r2SCAN gives the Mg-Hf-In compound Mg3HfIn4 (I4/mmm, tetragonal) a R at λ = 450 nm of 70 %, a R at λ = 550 nm of 67 %, a R at λ = 633 nm of 65 % and a R at λ = 650 nm of 65 %.